tin zinc oxide (Sn₅ZnO₆) (Pm), 2D slab, 2 ML
functional: PBE+D3(BJ)
remark: doubtful
ionisation energy: 4.32 eV

3R-MoSe2 (R3m), sheet, 1 layer
functional: optB88-vdW
ionisation energy: 5.44 eV

magnesium zinc oxide (MgZn₅O₆) (Cm), Fe_Zn center (site 3 of 5), doped with 10% iron
functional: PBE
remark: doubtful: the moment doesn't fit the electron count, so bands are partly filled on this k-mesh
net μ_spin per cell: 4.278 μ_B
largest on-site spin moment: 3.309 μ_B

WGeSi(100) surface (I4mm), 9.9 Å thick film
functional: PBE
density of states within about 0.2 eV of the Fermi energy: 0.586 states/eV per atom

B19 WIr
functional: LDA
density of states within about 0.2 eV of the Fermi energy: 0.626 states/eV per atom
mean Fermi velocity ⟨vF⟩: 5.480 10⁵ m/s

TiTaSi4 (F222), Ni substituting for Si (14-fold site), 1 in 24
functional: PBEsol
substitution energy: 0.84 eV

alpha-cesium perrhenate (I4₁/amd)
functional: r2SCAN
calculated bandgap: 4.60 eV

GaTe (R3m), sheet, 4 layers
functional: SCAN
hole conductivity effective mass (directional harmonic mean): 1.004 m₀